Within r2SCAN+rVV10, the band of the O-H stretch of hydrogen-bonded OH bonded to Si (the lower in wavenumber of 2 such; one mode per cell) at the reacting site after the step Hf-O-H* + AlMe3 → Hf-O-AlMe2* + CH4 (earlier: HfCl4 binds at O-H and loses Cl as HCl, then H2O replaces the grafted group's Cl with OH, releasing HCl (three times)) on SiO2(101) (α-cristobalite, 4.9 single silanols/nm²) (cell area 1.6 nm²) (remark: such values missed their lab check in r2SCAN+rVV10; the product may have lower forms; rough for a hydrogen-bonded group) is found to have a ν_anh (Morse estimate) of 2788 1/cm.